Calculated properties

[HSE06] zinc-blende AlP (space group F-43m), As on P's site, neutral: on-site IFC of As (isotropic) = 12.3 eV/Å²
[scalar-relativistic ωB97M-V] free pair of neutral calcium and germanium atoms, pair energy minus the sum of the isolated-atom energies, lowest state found (remark: not checked against measurements): V(r = 1.1 Å) = 70.44 eV, V(r = 1.2 Å) = 46.50 eV, V(r = 1.3 Å) = 30.88 eV, V(r = 1.4 Å) = 20.72 eV, V(r = 1.5 Å) = 14.06 eV, V(r = 1.6 Å) = 9.622 eV
[CCSD(T)//ωB97X-D3(BJ)] ionizing collision of an electron with a free TaCl2 molecule producing TaCl + Cl⁺ + 2e (remark: not checked against measurements; includes a large, rough spin-orbit shift; a ground state's spin is unsure): reaction threshold energy from thermochemistry at 0 K = 17.91 eV
[r2SCAN on r2SCAN+rVV10 geometries] Ru(0001) with 1 ML of H in fcc sites, surface Ru atom (bonded to 2 H and 9 Ru, and to C of the adsorbate; level with the adsorbate-free surface's top heavy atom; one of 3 alike) beside intact adsorbed CH2, θ = 0.99 nm⁻² (remark: a bond of the surface opens): ground-state q_Bader(Ru) = 0.23 e, Bader charge of Ru with the core hole (hole charge included) = -0.09 e
[ωB97X-D3(BJ)] gas-phase reaction C6H5NH2 + cyclo[NHSiH2NHSiH2] → C6H5NHSiH2NHSiH2NH2, second reactant: a molecular model of a silazane ring of two Si; surface modeled: silicon nitride: q_Hirshfeld(Si) at the reaction site in the product = 0.41 e
[r2SCAN+rVV10] pseudomorphic Al on TiN(111) with a full monolayer of O on the next N sites: in-plane biaxial strain relative to the film's own bulk fcc (111) (positive = tensile) = 5.9 %
[HSE06 ΔSCF on r2SCAN geometries] amorphous In-Zn mixed oxide with a molar In-to-Zn ratio of 1:3, pristine structure from quench run 1 (remark: such values missed their lab check; a learned potential made the glass): change in the site-averaged binding-energy spacing ΔE_B(O 1s − In 3d) on going from crystalline In2O3 to the sample = -0.04 eV, change in the site-averaged binding-energy spacing ΔE_B(O 1s − Zn 2p) on going from crystalline ZnO to the sample = -0.55 eV
[r2SCAN+rVV10] pristine Mo(110), N atom (in C2H5N; bonded to 2 C, and to 2 Mo of the surface) of the adsorbed product of the step NMe2* → MeN=CH2* + H* (earlier: NMe2 is adsorbed alone), θ = 0.89 nm⁻² (remark: the product may have lower forms): smallest bonded N–C distance = 1.45 Å, longest N–C bond = 1.46 Å, d_min(N_ads–Mo_surf) = 2.10 Å, distance from N to the farthest surface Mo atom bonded to it = 2.20 Å, perpendicular height above the outermost heavy atom of the adsorbate-free substrate = 1.7 Å